Calculated properties

Crystal & System & Method & Remark & Result \\
\hline
amorphous SiO2 with 4.1 OH per nm² & etch step (*O)SiF3 + CH3F(g) → *OCH3 + SiF4(g) (CH3F breaking the last Si-O back bond; once the site has reacted with 2 HF), at the Si that starts bonded to F at 1.56, F at 1.57, F at 1.57 and O at 1.60 Å, whose 1.60 Å bond breaks, 1.45 nm² cell & HSE06-D3(BJ)//r²SCAN+rVV10 with a ωB97M-V cluster correction & r2SCAN+rVV10 missed its lab check on barriers; one patch of a glass that a learned potential made; one site of one small amorphous model; the surface is metastable, as it has a lower form & activation barrier (from the adsorbed state) 2.30 eV; transition-state energy (relative to the separated reactants) 1.95 eV; reverse barrier (from the adsorbed products) 2.14 eV; overall barrier (largest rise from any state to a later one, desorption included) 2.30 eV \\
(001)-oriented Si with an otherwise Cl-saturated 2×1 surface reconstruction & reaction CH3* + H* → CH4(g) (recombinative desorption) at the two atoms of one dimer (Ge-CH3 and Ge-H), computational cell spanning 2.36 nm^2 & HSE06-D3(BJ)//r²SCAN+rVV10 with a ωB97M-V cluster correction & r2SCAN+rVV10 missed its lab check on barriers & activation barrier 2.72 eV; reverse barrier (from the adsorbed products) 1.61 eV \\
hydroxylated m-ZrO$_{2}$($\bar{1}$11) with 4.5 bridging OH/nm² & reaction Mo(CO)6 → Mo(CO)5* + CO, 1.33 nm² periodic slab model & optB88-vdW//r²SCAN+rVV10 & r2SCAN+rVV10 missed its lab check on barriers & activation barrier (from the adsorbed state) 1.02 eV; transition-state energy (relative to the separated reactants) 0.29 eV \\
clean Si0.5Ge0.5(001)-2×1, strained to the lattice of Si (−2.0%) & reaction Al (adatom) + Si (top layer) → Al (top layer) + Si (adatom) (an adatom's exchange into the top layer), 2.36 nm² cell & r²SCAN+rVV10 & not checked against measurements; one random arrangement of the alloy & activation barrier 1.37 eV; reverse barrier (from an intermediate) 0.85 eV \\
adsorbate-free Si(001)-2×1 with one P atom on the nearest crystallographically similar top site not bonded to the site & reaction Si2H6(g) → Si2H5* + H* (dissociative adsorption) at the two atoms of one dimer (bare Si and bare Si), 2.36 nm² simulation cell & RPBE//r²SCAN+rVV10 & r2SCAN+rVV10 missed its lab check on barriers & activation barrier (from the adsorbed state) 0.20 eV; transition-state energy (relative to the separated reactants) 0.32 eV; reverse barrier 2.01 eV; overall barrier (largest rise from any state to a later one) 0.32 eV \\
slab of Si(111) whose top-layer atoms are each capped with one H & etch step (*Si)GeHCl2 + H2O(g) → *SiH + GeHCl2(OH)(g) (H2O breaking the last Ge-Si back bond), lateral cell size: 1.15 nm² & HSE06-D3(BJ)//r²SCAN+rVV10 with a CCSD(T) cluster correction & r2SCAN+rVV10 missed its lab check on barriers & activation barrier (from the adsorbed state) 2.30 eV; transition-state energy (relative to the separated reactants) 2.09 eV; reverse barrier (from the adsorbed products) 1.99 eV \\
amorphous Si$_{3}$N$_{4}$ surface with 4.3 NH$_{2}$ nm⁻² and 4.3 NH nm⁻² & reaction C6H4N3* + H* → benzotriazole at a full inhibitor layer of benzotriazole (bound by benzotriazole + NH2* → C6H4N3* + NH3; 3.4 per nm²), 1.16 nm² periodic slab model & rev-vdW-DF2//r²SCAN+rVV10 & r2SCAN+rVV10 missed its lab check on layers' densities and losses; its edge-sharing tetrahedra may be unusually reactive; one patch of a glass that a learned potential made; the products lie above the transition state; the saddle may be that of another motion; the slab has a lower form & activation barrier 2.97 eV; largest barrier from a minimum on the path itself 3.11 eV \\
bare C54-TiSi2(001) & etch step ClF3(g) → ClF (near the surface, with no covalent bond to it) + F (on 1 Si and 1 Ti) + F (on 1 Ti) (ClF3 breaking its Cl-F bond), in-plane supercell area: 1.57 nm2 & r²SCAN+rVV10 & not checked against measurements; no saddle was found; the surface is metastable, as it has a lower form & activation barrier (from the start of the path) 0.00 eV \\
clean Si(001)-2×1, strained by −3.0% in its plane & reaction In (adatom) + Si (top layer) → In (top layer) + Si (adatom) (an adatom's exchange into the top layer), 2.22 nm² cell & rev-vdW-DF2//r²SCAN+rVV10 & not checked against measurements & activation barrier 1.48 eV; reverse barrier 0.41 eV; overall barrier (largest rise from any state to a later one) 1.52 eV \\
native cobalt oxide, modelled as wurtzite CoO(0001) with 5.7 bridging OH/nm² & reaction O-H* + HfCp(OMe)3 → O-Hf(C5H5)(OMe)2* + MeOH (HfCp(OMe)3 = (cyclopentadienyl)trimethoxohafnium), 1.40 nm² periodic slab model & optB88-vdW//r²SCAN+rVV10 & r2SCAN+rVV10 missed its lab check on barriers; includes a rearrangement of the surface; this method nearly closes the oxide's gap & activation barrier (from the adsorbed state) 0.51 eV \\
bare platinum(111) & reaction MoCl5 → MoCl4* + Cl*, 1.07 nm² periodic slab model & optB88-vdW//r²SCAN+rVV10 & r2SCAN+rVV10 missed its lab check on barriers; includes a change of the surface's moments; its electronic state is in doubt & activation barrier (from the adsorbed state) 0.15 eV \\
amorphous GeS2 & reaction Ge-S + HF → Ge-F + H-S of one molecule with one Ge-S bond, at one 2.25 Å bond picked for a low transition state, with the attacked Ge bonded to 4 S, and the leaving S to 2 Ge at an angle of 104° to the bond & PBE0-D3(BJ) on r²SCAN+rVV10 geometries & barely checked against measurements; a learned potential made the glass; other bonds change too; probably about 0.2 eV too low, to judge by coupled cluster on molecules; the highest of 2 saddles; a higher saddle may lie on the way & activation barrier (from the molecule's lowest state beside the bond) 0.11 eV \\
bilayer-stepped 4H-SiC(0001), otherwise H-saturated & reaction SiH2Cl* + H* → SiH2* + HCl(g) (elimination from an adsorbed fragment; the group's Cl leaves with the other site's H, and its Si atom bonds to that site) at an atom of a step's edge and a top atom bonded to it (C-SiH2Cl and Si-H), 2.62 nm² simulation cell & rev-vdW-DF2//r²SCAN+rVV10 & not checked against measurements & activation barrier (from the start of the path) 2.68 eV; reverse barrier (from the adsorbed products) 0.33 eV \\
Ru(0001) with 1.0 F per nm² on its terrace & etch step *RuF + *F → RuF2(g) (the Ru is an adatom, and takes F from the terrace), 1.01 nm² cell & rev-vdW-DF2//r²SCAN+rVV10 & not checked against measurements; a higher saddle may lie on the way & activation barrier 0.53 eV; reverse barrier (from the adsorbed products) 0.16 eV \\
otherwise clean Ge(001)-2×1, strained by −1.5% in its plane & reaction SiH2* → SiH* + H* (decomposition of an adsorbed fragment; the group's H moves to a surface Ge atom that is bonded to its site) bridging neighbouring atoms of two dimers in one row (Ge and Ge), 2.48 nm² cell & RPBE//r²SCAN+rVV10 & r2SCAN+rVV10 missed its lab check on barriers & activation barrier 1.15 eV; reverse barrier 0.59 eV \\
fluorinated α-Al2O3(0001), with 15.3 F per nm² & ligand transfer F* + AlCl(CH3)2 → Cl* + AlF(CH3)2, which hands Cl to a top Al atom (originally bonded to 3 O and 3 F; already with 2 Cl in place of as many F), 1.37 nm² cell & HSE06-D3(BJ)//r²SCAN+rVV10 & r2SCAN+rVV10 missed its lab check on barriers; a lower path may exist; a surface atom is also pulled from its site & activation barrier (from the adsorbed state) 1.62 eV; transition-state energy (relative to the separated reactants) 1.10 eV; reverse barrier (from an intermediate) 1.30 eV \\
TiN(111) capped by 1 ML O in the next-layer N positions, with one in three O bearing H & reaction OH* + Hacac → acac* + H2O (Hacac = acetylacetone (enol)), 0.93 nm² periodic slab model & r²SCAN+rVV10 & this method missed its lab check on barriers; a higher saddle may lie on the way & activation barrier (from the adsorbed state) 2.98 eV; transition-state energy (relative to the separated reactants) 1.92 eV \\
clean mixed-dimer InP(001)-(2×4) surface & reaction SiH4(g) → SiH3* + H* (dissociative adsorption; SiH3 goes to the P atom and H to the In atom) at the two atoms of one dimer (bare In and bare P), 2.77 nm² simulation cell & RPBE//r²SCAN+rVV10 & r2SCAN+rVV10 missed its lab check on barriers & activation barrier (from the adsorbed state) 0.86 eV; transition-state energy (relative to the separated reactants) 0.92 eV; reverse barrier 1.18 eV; overall barrier (largest rise from any state to a later one) 0.92 eV \\
adsorbate-free Ge(001)-(2×1) & reaction SiH3CH3(g) → SiH2CH3* + H* (dissociative adsorption; SiH2CH3 goes to the Ga atom and H to the Ge atom) at the two atoms of one dimer (bare Ge and bare Ga), 2.56 nm² simulation cell & HSE06-D3(BJ)//r²SCAN+rVV10 & r2SCAN+rVV10 missed its lab check on barriers; one fragment hasn't reached its own site & activation barrier (from the adsorbed state) 0.76 eV; transition-state energy (relative to the separated reactants) 0.18 eV; overall barrier (largest rise from any state to a later one) 0.76 eV \\
Mo(110) with 3.6×10¹⁴ cm⁻² I adsorbed on the terrace & etch step *MoI2 + *I → MoI3(g) (the Mo is an adatom, and takes I from the terrace), in-plane supercell area: 1.12 nm2 & RPBE//r²SCAN+rVV10 & not checked against measurements; a higher saddle may lie on the way; another form of the site takes a further ligand with no barrier & activation barrier 0.27 eV; reverse barrier (from the adsorbed products) 0.26 eV \\
bare W(110) & reaction Hf(OiPr)4 → C12H27HfO4* + H* (by C-H scission; Hf(OiPr)4 = tetraisopropoxohafnium), 1.48 nm² cell & RPBE//r²SCAN+rVV10 & r2SCAN+rVV10 missed its lab check on barriers & activation barrier (from the adsorbed state) 0.77 eV; transition-state energy (relative to the separated reactants) 0.76 eV \\
a-TiO$_{2}$ with an OH site density of 4.1 sites/nm² & reaction O-H* + TiCl4 → O-TiCl3* + HCl, 1.46 nm² periodic slab model & HSE06-D3(BJ)//r²SCAN+rVV10 & r2SCAN+rVV10 missed its lab check on barriers; a higher saddle may lie on the way; one patch of a glass that a learned potential made; the adsorbed molecule has a nearly broken bond & activation barrier (from the adsorbed state) 0.50 eV \\
Re(0001) with 1.0 Br per nm² on its terrace & etch step *ReBr + *Br → ReBr2(g) (the Re is an adatom, and takes Br from the terrace), 1.05 nm² cell & RPBE//r²SCAN+rVV10 & not checked against measurements; a higher saddle may lie on the way & activation barrier 0.92 eV; reverse barrier (from the adsorbed products) 0.58 eV \\